Sr interstitial in a-Ta2O5, charge +2, mean over cells' lowest sites by DFT (r2SCAN) (remark: this method missed its lab check; a learned potential made the glass) => minimum interatomic distance to Sr 2.45 Å